First-principles data

We ran r²SCAN on diffusion of interstitial gallium in molybdenum disilicide (I4/mmm, tetragonal) and found that its magnetic moment of the gallium atom in the minimum-energy configuration is 0 μB, its ground-state relaxation volume is 21.1 Å^3, its minimum Ga-Si distance in the ground state is 2.48 Å and its minimum Ga-Mo distance in the ground state is 2.59 Å.